Calculations on Ba2CuO2I (Pmmn) with r2SCAN+rVV10 yield an energy of formation of -2.1 eV per atom. With r2SCAN meta-GGA, we obtain for Cd₂PdSm₆ (#189) a volume of 29 Å³ per atom. Calculations on CuKNdO₃ (#12) with r2SCAN meta-GGA (remark: 4f moments left out) yield a largest atomic moment of 0.47 μB, a magnetisation of 0.00 T and a lead of parallel spins over the best other order of -77 meV per magnetic atom. With r2SCAN meta-GGA, we obtain for Ni₂Si₃Y (#139) a volume of 15 Å³ per atom. With r2SCAN meta-GGA, we obtain for Si: silicon with 1 C added and 3 Si removed, in charge state −2, structure a87038 an energy from the start of -0.56 eV. With r2SCAN+rVV10, we obtain for the (0 0 1) surface of BiLiPt (#129) a work function of 3.8 eV. With the learned potential PET-MAD (on structures that it relaxed and DFT didn't), we obtain for AlF₆MgNa (#74) (ion: Na, by: vacancy) a migration barrier for Na by vacancies, by a learned potential of 0.15 eV and a migration barrier for Na by vacancies in all three directions, by a learned potential of 0.31 eV. Calculations on the (210) surface of LaIrGa (Pnma) with learned potential, on a structure that it relaxed and DFT didn't yield an adsorption energy of C by a learned potential, which relaxed the structure of 2.30 eV, an adsorption energy of O by a learned potential, which relaxed the structure of -0.97 eV and an adsorption energy of C less that of O by a learned potential, which relaxed the structure of 3.27 eV.